Compound; Symmetry; System; Functional; Remark; Result; experiment
HgBe2S2Te; #156; -; PBEsol; -; volume 19.7 Å³/atom; -
MnOsSe2; #115; -; PBEsol+DMFT; -; "largest lasting moment of a d shell in the paramagnet 2.553 μB; largest instantaneous moment of a d shell 3.003 μB"; -
Rh4Ir2In2BC; #139; on the lattice of Rh4Ni2In2BC; vdW-DF-C09; -; calculated band gap 0.00 eV; -
C6Cl6 (perchlorobenzene); #14; +1% biaxial strain in the (100) plane; HSE06+D3; doubtful; hole mass (harmonic mean over directions) 3.769 m_e; -
YNiZn4; #216; -; PBEsol; -; "reflectance at 589 nm 62.12 %; refractive index at 589 nm 3.222; extinction coefficient at 589 nm 4.025; refractive index at 193 nm 1.177; extinction coefficient at 193 nm 1.771"; -
CuNi3Sn3; Cm; on the lattice of AuNi3Sn3; PBEsol; -; density of states within about 0.2 eV of the Fermi level 0.489 states/eV per atom; -
Bi2GeN; #194; -; PBEsol; -; density of states within about 0.2 eV of the Fermi level 0.402 states/eV per atom; -
Nb2TiMo; #123; on the lattice of Nb2WMo; r2SCAN; -; "mean distance to the nearest neighbour 2.773 Å; mean distance from the Ti site to its 8 nearest neighbours 2.833 Å"; -
TiPdSi2; #123; -1% biaxial strain in the (001) plane; MACE-MPA-0 (machine-learned potential); -; "energy relative to the unstrained cell 1.422 meV/atom; mean in-plane stress, positive in tension -1.679 GPa"; -
L12 Fe3Pt; Pm-3m; +0.5% biaxial strain in the (111) plane; LAK; -; "density of states within about 0.2 eV of the Fermi level 0.685 states/eV per atom; mean Fermi velocity 3.564 10⁵ m/s; spin polarisation near the Fermi level -73.45 %; largest spin moment on one atom 3.118 μB"; unstrained Fe3Pt (Cu3Au type, Pm-3m): ordered moment = 2.7 μB (for Fe, 4.2 K, atomically ordered)
FeSi-type cobalt monogermanide; -; +1.5% biaxial strain in the (111) plane, other dimensions held; optPBE-vdW; -; "energy relative to the unstrained cell 5.205 meV/atom; mean in-plane stress, positive in tension 4.351 GPa"; -
AgCd2GaS4; I-42m; -; HSE06; -; energy of formation -0.69 eV/atom; -
TaTe2 (tantalum(IV) telluride); #160; at 6 GPa; vdW-DF3-opt2; -; "density of states within about 0.2 eV of the Fermi level 0.848 states/eV per atom; mean Fermi velocity 2.755 10⁵ m/s"; -
C10H16N2O3Se4; #15; -; HSE06+D3(BJ); -; volume 11.1 Å³/atom; -
Ca2ZnO3; #164; -; MACE-MPA-0 (machine-learned potential); -; energy of formation -2.51 eV/atom; -
ordered CoPSe0.75S0.25; #146; +2% biaxial strain in the (11-20) plane; PET-OMAD-S (machine-learned potential); -; volume 14.1 Å³/atom; -
Ta3ReS8; P-6m2; +3% biaxial strain in the (0001) plane; rev-vdW-DF2; -; "density of states within about 0.4 eV of the Fermi level 0.621 states/eV per atom; energy relative to the unstrained cell 25.63 meV/atom; mean in-plane stress, positive in tension 7.083 GPa"; -
Sm3InO; #221; -; BEEF-vdW; -; "density of states within about 0.2 eV of the Fermi level 4.191 states/eV per atom; spin polarisation near the Fermi level 77.56 %; largest spin moment on one atom 5.577 μB"; -
NbSe2Cl2; -; atomically thin sheet; HSE06; -; electron affinity 3.76 eV; -
Sr2RuPdZn; Imm2; -; SOGGA11; -; calculated band gap 0.00 eV; -
Ba2ZnO3; #71; +2% uniaxial strain along [100]; HSE06; -; calculated band gap 2.11 eV; -
Sc4P3Bi; Pm-3m; -; SOGGA11; -; lowest optical phonon at the zone centre (negative if imaginary) 69.88 cm⁻¹; -
Ge3Pb4C5; P3m1; -; OFR2; doubtful: it includes the strain energy of another functional's geometry; energy of formation 0.90 eV/atom; -
Hf4MoGa; #124; -; PBEsol; -; "density of states within about 0.4 eV of the Fermi level 0.932 states/eV per atom; shear modulus (Hill average) 45.42 GPa; Young's modulus (Hill average) 122.2 GPa; elastic constant C11 187.2 GPa; elastic constant C12 116.3 GPa; elastic constant C13 98.24 GPa"; -